First-principles data

CuIrS2 [#11]
functional: r2SCAN + SOC
spin splitting ΔE_VB: 0.00 meV
k-linear spin-splitting coefficient of the valence band: 0.00 eV Å
magnitude of the conduction-band spin splitting: 0.00 meV
conduction-band spin-splitting coefficient α: 0.00 eV Å

CaMgSe2 [#160]
functional: r2SCAN + SOC
spin splitting ΔE_VB: 0.00 meV
magnitude of the conduction-band spin splitting: 0.00 meV